Within r²SCAN, Ta6C5 (space group P3_112, No. 151) is found to have a mean atomic volume of 12.0 A^3/atom.

Within r²SCAN, Hf3V2Ga6 (space group Pmmn) is found to have a Ga 4p PDOS per atom integrated over occupied states of 2.3 and a centroid of the occupied Ga 4p PDOS (EF = 0) of -3.31 eV.